Computed values

Within PBE, a 2D form of HfZrS4 (remark: doubtful) is found to have an average electron effective mass of 0.40 m_e.
In2Al5BN8 in P3m1, No. 156 was studied in PBE, where its average electron effective mass equals 0.29 m_e.
Ba2ScTaO6 in Amm2, No. 38 (+0.5% axial strain in the [010] direction) was studied in PBE, where its average electron effective mass equals 0.78 m_e.
Cd2HgS2Se in Imm2, No. 44 was studied in PBE (remark: doubtful: the gap is so narrow that the bands may be inverted), where its average electron effective mass equals 0.04 m_e.